| formula | space group | case | theory | remark | result |
|---|---|---|---|---|---|
| intermediate of the gas-phase ligand exchange Zr(N(CH3)2)4 + BH3 → ZrH(N(CH3)2)3 + BH2N(CH3)2 | - | S = 0, new bonds formed and old bonds not yet broken | ωB97X-D3(BJ) | - | Zr–N distance (bond broken in the reaction) 2.27 angstrom; MBO(Zr–N) for the bond broken during the reaction 0.40; B–H distance (bond broken in the reaction) 1.25 angstrom; MBO(B–H) for the bond broken during the reaction 0.80; Zr-H bond distance (bond that forms during the reaction) 2.27 angstrom; MBO of the Zr–H bond that forms in the reaction 0.14 |
| vapor-phase conversion of SnCl4 to Sn(CH3CH(CH3)O)Cl3 by protonolysis with CH3CH(CH3)OH (byproduct HCl) | - | - | r²SCAN-D4//ωB97X-D3(BJ) | the same calculation in ωB97M-V missed its lab check on activation energies; the saddle lies below the separated products | enthalpic barrier at 298 K from infinitely separated reactants along the singlet reaction path 24.1 kJ/mol |
| HfSiO4 glass | - | reaction Hf-O + CH3OH → Hf-OCH3 + H-O of one molecule with one Hf-O bond, single representative site, r(Hf–O) = 2.19 Å, 7 O on the attacked Hf, 1 Si + 2 Hf on the leaving O, angles to the bond 87°/136° | r²SCAN+rVV10 | not checked against measurements; a learned potential made the glass; other bonds change too; the search is unsure in glasses with a metal | ΔE(free molecule + empty glass → pre-reaction complex) -1.12 eV |
| gaseous Sc(NMe2)2(OH)⁺ | - | doublet, cation of: bis(dimethylamido)(hydroxo)scandium | ωB97X-D3(BJ) | - | Hirshfeld charge of the scandium atom 0.83 e; Hirshfeld charge of the most electron-rich dimethylamido ligand -0.02 e; most positive Hirshfeld fragment charge of a dimethylamido (NMe2) ligand 0.40 e; Hirshfeld charge on the hydroxyl group -0.21 e; integrated spin density on the Sc atom (Hirshfeld partitioning) 0.04; lowest Hirshfeld spin population of any NMe2 ligand 0.00 |
| amorphous oxide with a metal composition of In:Ga:Zn = 1:4:1 | - | O atom (bonded to 3 Ga and 1 Zn; 2.72 Å from the defect) at interstitial H (charge -1; as a hydroxyl; nearest metals Ga at 2.4 Å, Ga at 2.5 Å, In at 2.5 Å, Ga at 3.3 Å and Ga at 3.5 Å) | DFT-r2SCAN | such values missed their lab check; a learned potential made the glass; the structure isn't a minimum in HSE06; metals trap two of the electrons, and in HSE06 such forms are almost never as stable as charge +1; includes a lasting rearrangement of the glass | ¹⁷O quadrupolar coupling constant C_Q -1.71 MHz; electric field gradient asymmetry parameter 0.05 |
| protonolysis reaction SiF3OH(g) + H2O(g) → SiF2(OH)2(g) + HF(g) | - | - | ωB97X-D3(BJ) | - | distance between the newly bonded Si and O atoms in the first product 1.61 angstrom; Si-O Mayer BO (bond formed, product 1) 1.31; net atomic charge of Si in the first product by Hirshfeld partitioning 0.62 e; length of the newly formed H–F bond in the second product 0.93 angstrom; H–F Mayer bond order in the second product (new bond) 0.97 |
| HfF4(-111) facet | - | reaction Hf* + F* + H(Me2amd)(g) → Hf(Me2amd)* + HF(g) (Me2amd = N,N'-dimethylacetamidinate) at a top Hf atom (originally bonded to 6 F), 1.78 nm² surface cell | r²SCAN+rVV10 | not checked against measurements | ligand uptake energy (negative = exothermic) -0.58 eV |
| Mo3Si | Pm-3n | Rh_Si center | DFT-r2SCAN | not checked against measurements | heat of solution of rhodium (references: bulk Rh and bulk Si) 1.32 eV |